With a learned potential (on structures that it relaxed and DFT didn't), we obtain for trigonal ZrCaTeO$_6$ (P321) (ion: Ca, by: vacancy, directions: 1) a diffusion barrier of calcium vacancies along the easiest route, computed with a machine-learning force field (MLFF) of 2.13 eV.